Simulation summary

amorphous Si3N4 with 4.3 NH2 and 4.3 NH per nm², reaction [C2H3O2]* + MoO2(acac)2 → acac* + [C2H3O2]MoO2(acac) (MoO2(acac)2 = bis(acetylacetonato)dioxomolybdenum) at a full inhibitor layer of acetic acid (bound by AcOH + NH2* → C2H3O2* + NH3; 4.3 per nm²), 1.16 nm² cell, gas at 10 Pa / transition-state theory on rev-vdW-DF2//r2SCAN+rVV10 (remark: not checked against measurements; a higher saddle may lie on the way; from a constrained structure, not a true saddle; its edge-sharing tetrahedra may be unusually reactive; one patch of a glass that a learned potential made; the slab has a lower form; with estimated vibrations) / lg(r$_{net}$ / s⁻¹) per site, competing pathways excluded, T = 150 °C: -30.0 / lg(r$_{net}$ / s⁻¹) per site, competing pathways excluded, T = 250 °C: -25.1 / lg(r$_{net}$ / s⁻¹) per site, competing pathways excluded, T = 350 °C: -21.8
bare Ru(0001), reaction [C2H3O2]* + Ti(NMe2)4 → NMe2* + [C2H3O2]Ti(NMe2)3* (Ti(NMe2)4 = tetrakis(dimethylamido)titanium) at a full inhibitor layer of acetic acid (bound by AcOH → C2H3O2* + ½ H2; 7.6 per nm²), 1.57 nm² cell, gas at 10 Pa / transition-state theory on r2SCAN+rVV10 (remark: not checked against measurements; a surface atom is drawn up, over an unknown barrier; from a constrained structure, not a true saddle; the final products' energy is unknown; with estimated vibrations) / lg(r$_{net}$ / s⁻¹) per site, competing pathways excluded, T = 150 °C: -72.8 / lg(r$_{net}$ / s⁻¹) per site, competing pathways excluded, T = 250 °C: -60.2 / lg(r$_{net}$ / s⁻¹) per site, competing pathways excluded, T = 350 °C: -51.6
a-SiO$_{2}$ (4.1 OH/nm²), reaction Ru(acac)2(CO)2 → Ru(acac)2(CO)* + CO (Ru(acac)2(CO)2 = bis(acetylacetonato)dicarbonylruthenium), 1.45 nm² periodic slab, gas held at 10 Pa / transition-state theory on optB88-vdW//r2SCAN+rVV10 (remark: r2SCAN+rVV10 missed its lab check on sticking probabilities; one patch of a glass that a learned potential made; the slab has a lower form; with estimated vibrations) / lg(r$_{net}$ / s⁻¹) per site, competing pathways excluded, T = 150 °C: -10.9 / lg(r$_{net}$ / s⁻¹) per site, competing pathways excluded, T = 250 °C: -8.6 / lg(r$_{net}$ / s⁻¹) per site, competing pathways excluded, T = 350 °C: -7.9 / lg(r$_{net}$ / s⁻¹) per site, competing pathways excluded, T = 450 °C: -7.3
a-TiO$_{2}$ (4.1 OH/nm²), reaction O-[C5H13O2Si]* + MoCl5 → O-MoCl4* + [C5H13O2Si]Cl* at a full inhibitor layer of trimethoxy(propyl)silane (bound by Si(nPr)(OMe)3 + H* → SiC5H13O2* + CH4O; 2.0 per nm²), less one molecule per cell,, 1.46 nm² periodic slab, gas held at 10 Pa / transition-state theory on optB88-vdW//r2SCAN+rVV10 (remark: not checked against measurements; from a constrained structure, not a true saddle; one patch of a glass that a learned potential made; the product can fall back, so it assumes a further step that takes 1 s; the true top may be higher; with estimated vibrations) / lg(r$_{net}$ / s⁻¹) per site, competing pathways excluded, T = 250 °C: -2.3 / lg(r$_{net}$ / s⁻¹) per site, competing pathways excluded, T = 400 °C: -4.0 / lg(r$_{net}$ / s⁻¹) per site, competing pathways excluded, T = 550 °C: -5.8
Cu$_{2}$O(100) with 5.6 bridging OH per 100 Å² (model for the native oxide on copper), reaction HfCl4 → HfCl3* + Cl* at a full inhibitor layer of butanethiol (bound by BuSH + OH* → C4H9S* + H2O; 5.6 per nm²), 1.43 nm² periodic slab, gas held at 10 Pa / transition-state theory on HSE06-D3(BJ)//r2SCAN+rVV10 (remark: not checked against measurements; from a constrained structure, not a true saddle; the final products' energy is unknown; with estimated vibrations) / lg(r$_{net}$ / s⁻¹) per site, competing pathways excluded, T = 150 °C: -39.2 / lg(r$_{net}$ / s⁻¹) per site, competing pathways excluded, T = 250 °C: -31.7 / lg(r$_{net}$ / s⁻¹) per site, competing pathways excluded, T = 350 °C: -26.6
clean tungsten (110) surface, reaction Ru(tmm)(CO)3 → C7H5O3Ru* + H* (by C-H scission; Ru(tmm)(CO)3 = tricarbonyl(trimethylenemethane)ruthenium) at a full inhibitor layer of butylphosphonic acid (bound by BuPO3H2 → PC4H10O3* + ½ H2; 5.4 per nm²), 1.48 nm² periodic slab, gas held at 10 Pa / transition-state theory on rev-vdW-DF2//r2SCAN+rVV10 (remark: not checked against measurements; from a constrained structure, not a true saddle; the final products' energy is unknown; the inhibitors move aside, over an unknown barrier; with estimated vibrations) / lg(r$_{net}$ / s⁻¹) per site, competing pathways excluded, T = 150 °C: -58.8 / lg(r$_{net}$ / s⁻¹) per site, competing pathways excluded, T = 250 °C: -48.2 / lg(r$_{net}$ / s⁻¹) per site, competing pathways excluded, T = 350 °C: -41.0
clean molybdenum (110) surface, reaction SiH2(NEt2)2 → SiH(NEt2)2* + H* (SiH2(NEt2)2 = bis(diethylamino)silane) at a full inhibitor layer of aniline (bound by aniline → C6H6N* + ½ H2; 2.6 per nm²), 1.54 nm² periodic slab, gas held at 10 Pa / transition-state theory on r2SCAN+rVV10 (remark: not checked against measurements; a product has no bond to the surface, and might desorb; assumes that the H is carried off; with estimated vibrations) / lg(r$_{net}$ / s⁻¹) per site, competing pathways excluded, T = 150 °C: -15.2 / lg(r$_{net}$ / s⁻¹) per site, competing pathways excluded, T = 250 °C: -12.9 / lg(r$_{net}$ / s⁻¹) per site, competing pathways excluded, T = 350 °C: -11.3
pristine TiN(100), reaction RuO4 → RuO4* (between the inhibitors) at a full inhibitor layer of acetylacetone (enol) (bound by Hacac → C5H7O2* + ½ H2; 3.4 per nm²), 1.78 nm² periodic slab, gas held at 10 Pa / transition-state theory on r2SCAN+rVV10 (remark: not checked against measurements; each molecule is taken to wait as the bound ion; from a constrained structure, not a true saddle; its electronic state is in doubt; other bonds change too; the adsorbed precursor is ionized, so this holds only at about one per cell; the top may be a constrained point on the way into the layer; with estimated vibrations) / lg(r$_{net}$ / s⁻¹) per site, competing pathways excluded, T = 150 °C: 2.4 / lg(r$_{net}$ / s⁻¹) per site, competing pathways excluded, T = 250 °C: 4.0 / lg(r$_{net}$ / s⁻¹) per site, competing pathways excluded, T = 350 °C: 4.2
amorphous HfO2 with 6.7 OH per nm², reaction O-H* + HfCl4 → O-HfCl3* + HCl at a full inhibitor layer of benzenethiol (bound by PhSH + OH* → C6H5S* + H2O; 4.2 per nm²), less one molecule per cell,, 1.19 nm² cell, gas at 10 Pa / transition-state theory on ωB97M-V//r2SCAN+rVV10 (remark: not checked against measurements; a higher saddle may lie on the way; no saddle was found; one patch of a glass that a learned potential made; the products lie above the transition state; with estimated vibrations) / lg(r$_{net}$ / s⁻¹) per site, competing pathways excluded, T = 150 °C: -6.2 / lg(r$_{net}$ / s⁻¹) per site, competing pathways excluded, T = 250 °C: -2.1 / lg(r$_{net}$ / s⁻¹) per site, competing pathways excluded, T = 350 °C: -1.2
model native oxide of W: a-WO$_{3}$, 4.1 OH nm⁻², reaction O-H* + Ru(dmpd)2 → O-Ru(dmpd)* + Hdmpd (Ru(dmpd)2 = bis(2,4-dimethylpentadienyl)ruthenium), 1.46 nm² periodic slab, gas held at 10 Pa / transition-state theory on r2SCAN+rVV10 (remark: this method missed its lab check on sticking probabilities; a lower path may exist; one patch of a glass that a learned potential made; the saddle may be that of another motion) / lg(r$_{net}$ / s⁻¹) per site, competing pathways excluded, T = 150 °C: 4.2 / lg(r$_{net}$ / s⁻¹) per site, competing pathways excluded, T = 250 °C: 4.1 / lg(r$_{net}$ / s⁻¹) per site, competing pathways excluded, T = 350 °C: 4.1 / lg(r$_{net}$ / s⁻¹) per site, competing pathways excluded, T = 450 °C: 4.0
a-Al$_{2}$O$_{3}$ (7.2 OH/nm²), reaction Ru(tmm)(CO)3 → Ru(tmm)(CO)2* + CO (Ru(tmm)(CO)3 = tricarbonyl(trimethylenemethane)ruthenium) at a full inhibitor layer of bis(dimethylamino)dimethylsilane (bound by SiMe2(NMe2)2 + H* → SiC4H12N* + C2H7N; 1.8 per nm²), 1.11 nm² periodic slab, gas held at 10 Pa / transition-state theory on optB88-vdW//r2SCAN+rVV10 (remark: not checked against measurements; from a constrained structure, not a true saddle; one patch of a glass that a learned potential made; the slab has a lower form; with estimated vibrations) / lg(r$_{net}$ / s⁻¹) per site, competing pathways excluded, T = 150 °C: -21.6 / lg(r$_{net}$ / s⁻¹) per site, competing pathways excluded, T = 250 °C: -17.5 / lg(r$_{net}$ / s⁻¹) per site, competing pathways excluded, T = 350 °C: -14.7
hydroxylated monoclinic ZrO2(-111), with 4.5 bridging OH per nm², reaction Ru(tmm)(CO)3 → Ru(tmm)(CO)2* + CO (Ru(tmm)(CO)3 = tricarbonyl(trimethylenemethane)ruthenium) at a full inhibitor layer of aniline (bound by aniline + OH* → C6H6N* + H2O; 2.3 per nm²), 1.33 nm² cell, gas at 10 Pa / transition-state theory on optB88-vdW//r2SCAN+rVV10 (remark: not checked against measurements; other bonds change too; with estimated vibrations) / lg(r$_{net}$ / s⁻¹) per site, competing pathways excluded, T = 150 °C: -13.8 / lg(r$_{net}$ / s⁻¹) per site, competing pathways excluded, T = 250 °C: -11.3 / lg(r$_{net}$ / s⁻¹) per site, competing pathways excluded, T = 350 °C: -9.6
clean copper (111) surface, reaction [C2H5O]* + RuCp2 → C5H5* + [C2H5O]Ru(C5H5) (RuCp2 = bis(cyclopentadienyl)ruthenium) at a full inhibitor layer of ethanol (bound by EtOH → C2H5O* + ½ H2; 4.7 per nm²), less one molecule per cell,, 1.48 nm² periodic slab, gas held at 10 Pa / transition-state theory on rev-vdW-DF2//r2SCAN+rVV10 (remark: not checked against measurements; a lower path may exist; an inhibitor lifts off the surface, over an unknown barrier; from a constrained structure, not a true saddle; the true top may be higher; with estimated vibrations) / lg(r$_{net}$ / s⁻¹) per site, competing pathways excluded, T = 150 °C: -26.4 / lg(r$_{net}$ / s⁻¹) per site, competing pathways excluded, T = 250 °C: -21.3 / lg(r$_{net}$ / s⁻¹) per site, competing pathways excluded, T = 350 °C: -17.8
a-Ta$_{2}$O$_{5}$ (4.7 OH/nm²), reaction O-H* + Ru(acac)3 → O-Ru(acac)2* + Hacac (Ru(acac)3 = tris(acetylacetonato)ruthenium), 1.27 nm² periodic slab, gas held at 10 Pa / transition-state theory on r2SCAN+rVV10 (remark: this method missed its lab check on sticking probabilities; crowded by its periodic images; one patch of a glass that a learned potential made; the slab has a lower form) / lg(r$_{net}$ / s⁻¹) per site, competing pathways excluded, T = 150 °C: -6.7 / lg(r$_{net}$ / s⁻¹) per site, competing pathways excluded, T = 250 °C: -3.1 / lg(r$_{net}$ / s⁻¹) per site, competing pathways excluded, T = 350 °C: -3.1 / lg(r$_{net}$ / s⁻¹) per site, competing pathways excluded, T = 450 °C: -3.2
amorphous Si2N2O with 1.7 NH2, 3.4 OH and 3.4 NH per nm², reaction O-H* + SiHCl3 → O-SiHCl2* + HCl, 1.18 nm² cell, gas at 10 Pa / transition-state theory on r2SCAN+rVV10 (remark: this method missed its lab check on sticking probabilities; includes a surface proton's move; its edge-sharing tetrahedra may be unusually reactive; one patch of a glass that a learned potential made; the adsorbed by-product has given its proton to another atom; the slab has a lower form) / lg(r$_{net}$ / s⁻¹) per site, competing pathways excluded, T = 150 °C: 1.2 / lg(r$_{net}$ / s⁻¹) per site, competing pathways excluded, T = 250 °C: 0.6 / lg(r$_{net}$ / s⁻¹) per site, competing pathways excluded, T = 350 °C: 0.3 / lg(r$_{net}$ / s⁻¹) per site, competing pathways excluded, T = 450 °C: 0.0
silicon (100) surface, 2×1 dimer reconstruction, with one hydrogen atom on each dimer atom, reaction HfCp2Me2 → Hf(C5H5)2Me* + Me* (opening one of the surface's Si-Si bonds; HfCp2Me2 = bis(cyclopentadienyl)dimethylhafnium), 1.18 nm² periodic slab, gas held at 10 Pa / transition-state theory on ωB97M-V//r2SCAN+rVV10 (remark: r2SCAN+rVV10 missed its lab check on sticking probabilities; a lower path may exist; with estimated vibrations) / lg(r$_{net}$ / s⁻¹) per site, competing pathways excluded, T = 150 °C: -21.9 / lg(r$_{net}$ / s⁻¹) per site, competing pathways excluded, T = 250 °C: -18.1 / lg(r$_{net}$ / s⁻¹) per site, competing pathways excluded, T = 350 °C: -15.6 / lg(r$_{net}$ / s⁻¹) per site, competing pathways excluded, T = 450 °C: -13.7